Compound  Space group  Theory  Result
Zr2GaN  R3m  r2SCAN  magnitude of the N quadrupole coupling constant 0.058 MHz; highest NQR transition frequency for N 0.043 MHz
intermetallic YTi2Pd8  C2/m  r2SCAN  spectral reflectance R(λ) at 450 nm 52 %; spectral reflectance R(λ) at 550 nm 53 %; spectral reflectance R(λ) at 633 nm 54 %; spectral reflectance R(λ) at 650 nm 54 %
Rb3PbCu2F9  P-3m1  r2SCAN  Cu atomic magnetic moment μ(Cu) 0.74 μ_B
intermetallic ScMg8Pt6  R-3  r2SCAN  λ at the reflectance dip 570 nm; minimum reflectance of the dip 51 %